According to SCAN, Y2TeS (space group #160) has an electronic density of states near the Fermi level (within about 0.2 eV) of 0.178 states/eV per atom and an average Fermi velocity of 3.285 10⁵ m/s.